1. a-SiO₂ with an OH site density of 4.1 sites/nm², tris(cyclopentadienyl)lanthanum adsorbed on a full inhibitor layer of (dimethylamino)trimethylsilane (bound by SiMe3(NMe2) + H* → SiC3H9* + C2H7N; 2.8 per nm²), less one molecule per cell,, supercell area 1.45 nm², p_gas = 10 Pa: transition-state theory on HSE06-D3(BJ)//r2SCAN+rVV10 (remark: not checked against measurements; one patch of a glass that a learned potential made; the slab has a lower form; with estimated vibrations) lg θeq for molecular adsorption at 250 °C, with no reactions considered -4.6
2. clean (100) surface of TiN, dicarbonyl(methylcyclopentadienyl)(nitrosyl)molybdenum adsorbed on a full inhibitor layer of aniline (bound by aniline → C6H6N* + ½ H2; 4.5 per nm²), supercell area 1.78 nm², p_gas = 10 Pa: transition-state theory on r2SCAN+rVV10 (remark: not checked against measurements; its electronic state is in doubt; with estimated vibrations) lg θeq for molecular adsorption at 250 °C, with no reactions considered -9.8
3. amorphous HfO2 with 6.7 OH per nm², carrying the product of WCl5 → WCl4* + Cl*, H2 adsorbed, 1.19 nm² cell, gas at 10 Pa: transition-state theory on HSE06-D3(BJ)//r2SCAN+rVV10 (remark: not checked against measurements; one patch of a glass that a learned potential made) lg θeq for molecular adsorption at 250 °C, with no reactions considered -8.1